DFT results

Q: What does HSE06 with spin-orbit coupling where it matters, at 300 K give for BaLaAgTe3 (space group Pnma)?
A: The density-of-states mass of the holes in HSE06 is 0.53 mₑ.

Task: estimate the HSE06 with spin-orbit coupling where it matters, at 300 K result for AlGeO3 (space group P-31m).
Answer: density-of-states mass of the holes in HSE06 0.90 mₑ

Q: What does HSE06 with spin-orbit coupling where it matters, at 300 K give for Zn3BeSe4 (space group I-42m)?
A: The density-of-states mass of the holes in HSE06 is 0.73 mₑ.

Q: What does HSE06 with spin-orbit coupling where it matters, at 300 K give for chalcopyrite copper aluminium diselenide?
A: The density-of-states mass of the holes in HSE06 is 0.76 mₑ.

Q: What does HSE06 with spin-orbit coupling where it matters, at 300 K give for tetragonal zinc diphosphide?
A: The density-of-states mass of the holes in HSE06 is 1.63 mₑ.

Task: estimate the HSE06 with spin-orbit coupling where it matters, at 300 K result for FeSbSe (space group P21/c).
Answer: density-of-states mass of the holes in HSE06 2.17 mₑ

Task: estimate the HSE06 with spin-orbit coupling where it matters, at 300 K result for ordered AgInTe1.5S0.5 (space group C2).
Answer: density-of-states mass of the holes in HSE06 0.45 mₑ

Q: What does HSE06 with spin-orbit coupling where it matters, at 300 K give for Cu2CdSiTeSe3 (space group Cm)?
A: The density-of-states mass of the holes in HSE06 is 0.51 mₑ.